Computed values

InAlB2P4 (space group Pmm2) / HSE06 hybrid DFT / longest B–neighbour distance in the first coordination sphere 2.084 Å
FeB2 (iron diboride) (space group Pnma), under 5 GPa / r2SCAN meta-GGA / longest B–neighbour distance in the first coordination sphere 2.202 Å / change in cell volume -1.470 %
CrB4 (chromium tetraboride) (space group Immm), +0.8% equibiaxial strain in (001) / r2SCAN meta-GGA / longest B–neighbour distance in the first coordination sphere 1.872 Å / lattice strain perpendicular to the (001) planes -0.129 %
GaB3Sb2As2 (space group Cm), +2% strain applied along the [010] axis / r2SCAN meta-GGA / longest B–neighbour distance in the first coordination sphere 2.381 Å / mean ε_trans -0.311 %
CrB-type nickel monoboride, -4.5% strain applied along the [010] axis / r2SCAN meta-GGA / longest B–neighbour distance in the first coordination sphere 1.767 Å / mean ε_trans 1.557 %
B3P2Sb (space group Imm2), under 4 GPa / r2SCAN meta-GGA / longest B–neighbour distance in the first coordination sphere 2.188 Å / change in cell volume -2.603 %
AlB2P2As (space group Imm2) / HSE06 hybrid DFT / longest B–neighbour distance in the first coordination sphere 2.084 Å
AlBAsSb (space group Pmm2), +1.5% strain applied along the [001] axis / r2SCAN meta-GGA / longest B–neighbour distance in the first coordination sphere 2.317 Å / mean ε_trans -0.410 %
CoB (space group Pnma), +3% biaxial strain in the (010) plane / r2SCAN meta-GGA / longest B–neighbour distance in the first coordination sphere 2.156 Å / lattice strain perpendicular to the (010) planes -2.608 %
In2AlBAs4 (space group Amm2) / r2SCAN meta-GGA / longest B–neighbour distance in the first coordination sphere 2.322 Å
InGaB2N4 (space group Amm2), +1.2% strain applied along the [010] axis / r2SCAN meta-GGA / longest B–neighbour distance in the first coordination sphere 1.817 Å / mean ε_trans -0.237 %
AlB2N3 (space group Cm), under 4 GPa / r2SCAN+rVV10 / longest B–neighbour distance in the first coordination sphere 1.478 Å / change in cell volume -2.049 %
Ca2Co2BSi (space group Immm), -3% biaxial strain in the (100) plane / r2SCAN meta-GGA / longest B–neighbour distance in the first coordination sphere 1.777 Å / lattice strain perpendicular to the (100) planes 2.693 %
Mg2BN2Br (space group C2/c), under 4 GPa / r2SCAN meta-GGA / longest B–neighbour distance in the first coordination sphere 1.329 Å / change in cell volume -5.389 %
Al3BNP3 (space group Cm), under 2 GPa / HSE06 hybrid DFT / longest B–neighbour distance in the first coordination sphere 1.601 Å / change in cell volume -1.710 %
β-molybdenum monoboride (space group Cmcm), -1.6% equibiaxial strain in (001) / r2SCAN meta-GGA / longest B–neighbour distance in the first coordination sphere 1.857 Å / lattice strain perpendicular to the (001) planes 1.175 %